## reaction Al(CH3)2* → Al(CH3)* + CH3* on Al/Ni-terminated NiAl(110) precovered with 6.4 CH per nm², 0.94 nm² cell
rev-vdW-DF2 results
remark: this method puts whole depositions too far uphill; the layer rearranges into a lower form than its reference; the layer has a lower arrangement that the search missed
ΔE of reaction with adsorbates at infinite separation: 0.24 eV

## the reaction Mo(NH2)I* → Mo(NH)I* + H* on Mo/N-terminated β-Mo2N(001)
rev-vdW-DF2 results
remark: this method puts whole depositions too far uphill; the program warned about an electronic state
ΔE of reaction with adsorbates at infinite separation: -0.05 eV

## the reaction SiH2SiH2* → 2 SiH2* on Si-terminated tetragonal MoSi2(112)
optB88-vdW//rev-vdW-DF2 results
remark: not checked against measurements
ΔE of reaction with adsorbates at infinite separation: -0.04 eV

## bimolecular surface reaction of IrF₆ and AlH₃ adsorbates to IrF₅ and AlH₃F adsorbates on the (111) face of iridium
rev-vdW-DF2 results
remark: this method puts whole depositions too far uphill; a bond is so stretched that an adsorbate may be little more than its pieces
ΔE of reaction with adsorbates at infinite separation: -3.12 eV

## SiHCl(ads) → SiCl(ads) + H(ads) on the Mo(110) surface
RPBE//rev-vdW-DF2 results
remark: not checked against measurements
ΔE of reaction with adsorbates at infinite separation: -0.46 eV

## the reaction CH2CHCHCHO* → CH2CHCHCO* + H* on Ru(0001)
RPBE//rev-vdW-DF2 results
remark: not checked against measurements
ΔE of reaction with adsorbates at infinite separation: -0.30 eV

## pristine TiN(100), reaction Ru(tmm)(CO)3 → Ru(tmm)(CO)2* + CO* (Ru(tmm)(CO)3 = tricarbonyl(trimethylenemethane)ruthenium) at a full inhibitor layer of benzenethiol (bound by PhSH → C6H5S* + ½ H2; 2.8 per nm²), 1.78 nm² cell
optB88-vdW//r²SCAN+rVV10 results
remark: not checked against measurements; other bonds change too
reaction energy with the products still adsorbed, referenced to the separated reactants: -0.01 eV

## the reaction COOH* → CO2* + H* on Al-terminated Al3Ta(110)
RPBE//rev-vdW-DF2 results
remark: not checked against measurements
ΔE of reaction with adsorbates at infinite separation: 0.18 eV

## clean W(110), reaction [C4H10O3P]H* + HfCp(NMe2)3 → [C4H10O3P]Hf(C5H5)(NMe2)2* + HNMe2 (HfCp(NMe2)3 = (cyclopentadienyl)tris(dimethylamido)hafnium) at a full inhibitor layer of butylphosphonic acid (bound by BuPO3H2 → PC4H10O3* + ½ H2; 5.4 per nm²), less one molecule per cell,, 1.48 nm² cell
rev-vdW-DF2//r²SCAN+rVV10 results
remark: not checked against measurements; a product has no bond to the surface, and might desorb; the reference layer relaxed to a lower form; the separated products may be too high
overall energy change of reaction from isolated reactants to isolated products: 0.57 eV

## the reaction HCOOH* + Cl* → HCOO* + HCl* on Rh(111) precovered with 6.0 Cl per nm², 1.01 nm² cell
RPBE//rev-vdW-DF2 results
remark: not checked against measurements
ΔE of reaction with adsorbates at infinite separation: 0.51 eV

## otherwise clean silicon(001)-2×1, strained by +1.5% in-plane, reaction BH2* → BH* + H* (decomposition of an adsorbed fragment; the group's H moves to a surface Si atom that is three or more bonds from its site, and its B atom bonds to a surface Si atom that is two bonds from its site) at the two atoms of one dimer (Si-BH2 and Si-H), 2.44 nm² cell
rev-vdW-DF2//r²SCAN+rVV10 results
remark: not checked against measurements; a bare dimer is flat rather than buckled in some state; on this stretched face a flat dimer may be lower; the surface rearranged as it relaxed
reaction energy to the product, at the best site found: -0.71 eV

## amorphous Ta₂O₅ with 4.7 OH per 100 Å² of surface, reaction OH* + AcOH → OAc* + H2O (AcOH = acetic acid), 1.27 nm² cell
optB88-vdW//r²SCAN+rVV10 results
remark: not checked against measurements; one patch of a glass that a learned potential made; the slab has a lower form
reaction energy with the products still adsorbed, referenced to the separated reactants: -1.30 eV
overall energy change of reaction from isolated reactants to isolated products: -0.06 eV
ΔE, separated reactants → separated products, annealed surface: -0.33 eV
by-product desorption energy: 1.24 eV

## amorphous HfO₂ with 6.7 OH per 100 Å² of surface, reaction [C2H5O]* + HfI4 → I* + [C2H5O]HfI3 at a full inhibitor layer of ethanol (bound by EtOH + OH* → C2H5O* + H2O; 5.9 per nm²), 1.19 nm² cell
ωB97M-V//r²SCAN+rVV10 results
remark: not checked against measurements; in the adsorbed product the ligand only bridges to the surface; one patch of a glass that a learned potential made
reaction energy with the products still adsorbed, referenced to the separated reactants: -1.08 eV

## a-Si₃N₄ surface bearing 4.3 NH₂ groups and 4.3 NH groups per nm², reaction N-H* + Ta(NMe2)5 → N-Ta(NMe2)4* + HNMe2 (Ta(NMe2)5 = pentakis(dimethylamido)tantalum), 1.16 nm² cell
optB88-vdW//r²SCAN+rVV10 results
remark: not checked against measurements; its edge-sharing tetrahedra may be unusually reactive; one patch of a glass that a learned potential made; the slab has a lower form
reaction energy with the products still adsorbed, referenced to the separated reactants: -1.38 eV
overall energy change of reaction from isolated reactants to isolated products: -0.68 eV
ΔE, separated reactants → separated products, annealed surface: -0.88 eV
by-product desorption energy: 0.70 eV

## CH₃NC(a) → CH₂NC(a) + H(a) on IrAl(110)-Al/Ir
rev-vdW-DF2 results
remark: not checked against measurements
ΔE of reaction with adsorbates at infinite separation: 0.29 eV

## dried amorphous SiO2, with strained, exposed Si and 1.4 free OH per nm², reaction Si3H8 → SiH(SiH3)2* + H* (opening one of the surface's Si-O bonds), 1.45 nm² cell
ωB97M-V//r²SCAN+rVV10 results
remark: not checked against measurements; one patch of a glass that a learned potential made; the slab has a lower form
reaction energy with the products still adsorbed, referenced to the separated reactants: -1.81 eV